At the HSE06 hybrid DFT level, Ag substituting for Pd in As4NiPdSr2 in Pm, monoclinic (substitution level 1/4) shows a substitution energy of 1.46 eV.

At the MACE-MPA-0+D3(BJ) (machine-learned potential) level, Te substituting for I (site 1 of 2) in I6KRbSr2 in R3, rhombohedral (substitution level 1/18) shows a substitution energy of 2.19 eV.